Computed values

| Formula | Case | Theory | Remark | E_a (from the adsorbed state) [eV] | E(TS) − E(separated reactants) [eV] | Reverse barrier height measured from the adsorbed product state [eV] | Overall kinetic barrier (largest E_later − E_earlier over all pairs of states, counting desorption) [eV] |
|---|---|---|---|---|---|---|---|
| α-cristobalite SiO2(101) surface with 4.9 single silanol groups/nm² | reaction O-H* + InCl3 → O-InCl2* + HCl (first ligand exchange), lateral cell size 1.63 nm² | HSE06-D3(BJ)//r2SCAN+rVV10 with a CCSD(T) cluster correction | r2SCAN+rVV10 missed its lab check on barriers | 0.78 | -0.62 | 0.15 | 1.01 |